A Ga atom (bonded to 4 O at 1.85 to 1.87 Å) in a-InGaZnO$_{4}$ at a low density of 5.53 g/cm³ (quenched, defect-free, sample ID 4) was studied in LAK on r²SCAN geometries (remark: such values missed their lab check; a learned potential made the glass; the sign means little, as η is near 1), where its ⁷¹Ga quadrupolar coupling constant C_Q equals 7.5 MHz.